{"compound": "AgBi2F8", "space_group": "C2/m", "system": "external pressure of 20 GPa", "method": "DFT-r2SCAN", "longest F bond length in the first coordination shell [angstrom]": 2.995, "volumetric change [%]": -18.00}
{"compound": "C6FI2N3O6", "space_group": "C2", "system": "ε_[001] = -1%, uniaxial", "method": "HSE06+D3", "longest F bond length in the first coordination shell [angstrom]": 1.315, "⟨ε⊥⟩ [%]": 0.334}
{"compound": "CF4", "space_group": "C2/c", "system": "external pressure of 4 GPa", "method": "r2SCAN+D3(BJ)", "longest F bond length in the first coordination shell [angstrom]": 1.321, "volumetric change [%]": -20.24}
{"compound": "MgVF6", "space_group": "C2/m", "system": "biaxially strained by -1% in the (100) plane", "method": "DFT-r2SCAN", "longest F bond length in the first coordination shell [angstrom]": 1.967, "εzz (z normal to the (100) plane) [%]": 0.313}
{"compound": "F", "space_group": "Fmmm", "system": "external pressure of 6 GPa", "method": "HSE06+D3", "longest F bond length in the first coordination shell [angstrom]": 1.385, "volumetric change [%]": -28.95}
{"compound": "C4Br2F6Te", "space_group": "C2/c", "system": "external pressure of 3 GPa", "method": "HSE06+D3", "longest F bond length in the first coordination shell [angstrom]": 1.336, "volumetric change [%]": -19.00}
{"compound": "CClF3", "space_group": "Cmc21", "method": "HSE06+D3", "longest F bond length in the first coordination shell [angstrom]": 1.334}
{"compound": "Ag2AsOF5", "space_group": "Imm2", "method": "DFT-HSE06", "longest F bond length in the first coordination shell [angstrom]": 1.810}